Calculated properties

| Crystal | System | Functional | Remark | Result |
|---|---|---|---|---|
| free-standing (010) slab of polar orthorhombic (Pca21) Hf0.5Zr0.5O2 with 6 cation layers | polar axis c, Hf and Zr in alternate planes, 2×1 cell, bare, doped with 1 Ti for Hf per 53 Å² cell, dopants in the second cation layer | PBEsol on r2SCAN+rVV10 geometries | not checked against measurements | solution energy E_sol referenced to rutile-phase TiO2 and monoclinic HfO2 -0.306 eV per Ti; vacuum-level offset of the doped film minus that of the undoped film (dopant-side face relative to the opposite face) -0.16 eV |
| free-standing (111) slab of polar orthorhombic (Pca21) ZrO2 with 6 cation layers | polar axis c, with 1 × (OH⁻ added on the positive face and H⁺ added on the negative face), doped with 1 Ti for Zr per 46 Å² cell, dopants in the middle layers | one-shot HSE06 on r2SCAN+rVV10 orbitals and geometries | not checked against measurements | solution energy E_sol referenced to rutile-phase TiO2 and monoclinic ZrO2 0.480 eV per Ti |
| free-standing (010) slab of polar orthorhombic (Pca21) HfO2 with 6 cation layers | polar axis c, 2×1 cell, bare, doped with 1 Ti for Hf per 53 Å² cell, dopants in the second cation layer at the face with the higher vacuum level before doping | one-shot HSE06 on r2SCAN+rVV10 orbitals and geometries | not checked against measurements | solution energy E_sol referenced to rutile-phase TiO2 and monoclinic HfO2 -0.309 eV per Ti |